Calculated properties

| Compound | System | Method | Remark | Jump length across the barrier [Å] | Greatest start-to-end displacement of an atom of the glass matrix in the activated hop [Å] | Single-hop migration barrier from the shallower site (coarser settings) [eV] | Activation energy for that single hop out of the deeper well (coarser computational settings) [eV] |
|---|---|---|---|---|---|---|---|
| Ta2O5 in the amorphous state | one He atom, at one cell's bottleneck, in a ring of 6 Ta and 6 O atoms, centred 1.73 Å from the nearest atom of the undisturbed glass, closest contact He to O 2.09 Å | r2SCAN+rVV10 | a learned potential made the glass | 3.8 | 0.2 | 0.14 | 0.73 |
| GeSe2 in the amorphous state | one Xe atom, at one cell's bottleneck, in a ring of 10 Ge and 10 Se atoms, centred 2.48 Å from the nearest atom of the undisturbed glass, closest contact Xe to Se 3.20 Å | r2SCAN+rVV10 | a learned potential made the glass; the top is approximate, as no saddle converged | 6.3 | 0.7 | 0.96 | 1.06 |
| a-SiOₓ (x = 1.75, Si40O70 model) | one HF molecule, at one cell's bottleneck, in a ring of 8 Si and 7 O atoms, centred 2.48 Å from the nearest atom of the undisturbed glass, closest contact H to O 1.66 Å | r2SCAN+rVV10 | the glass is a bond-switching model | 3.0 | 0.1 | 0.14 | 0.16 |
| amorphous Y2Si2O7 | one Ar atom, at one cell's bottleneck, in a ring of 2 Y, 3 Si and 5 O atoms, centred 1.68 Å from the nearest atom of the undisturbed glass, closest contact Ar to O 2.43 Å | r2SCAN+rVV10 | a learned potential made the glass | 3.8 | 0.6 | 1.29 | 2.25 |
| As2Se3 in the amorphous state | one NH3 molecule, at the limiting aperture of a single model cell, centered 2.41 Å from the closest atom of the undeformed glass, with a nearest contact of 2.35 Å from diffusant H to network Se | r2SCAN+rVV10 | a learned potential made the glass; a lower path may be missing | 3.0 | 1.7 | 0.19 | 0.54 |
| TiSi2O6 in the amorphous state | one He atom, at one cell's bottleneck, in a ring of 3 Ti, 3 Si and 6 O atoms, centred 2.24 Å from the nearest atom of the undisturbed glass, closest contact He to O 2.38 Å | r2SCAN+rVV10 | a learned potential made the glass | 6.4 | 0.0 | 0.30 | 0.31 |